Computed values

monoclinic AlAuS2 (space group C2/c, no. 15)
functional: HSE06
calculated width of the largest electronic gap close to E_F: 1.545 eV
calculated gap between the highest occupied and lowest unoccupied levels: 1.545 eV

tetragonal Ca2B2SiO7(100) (space group P-421m, no. 113), 7.1 Å thick layer
functional: HSE06
calculated electronic band gap: 5.90 eV

triclinic Al7P3As4 (space group P1, no. 1), sulfur-on-arsenic substitution (S_As) (site 4 of 4), on 1 of 8 sublattice sites
functional: GAM
ΔE_sub: 0.46 eV

orthorhombic disodium peroxide(010) (space group Immm, no. 71), 12.1 Å thick layer
functional: HSEsol
ionisation energy: 4.78 eV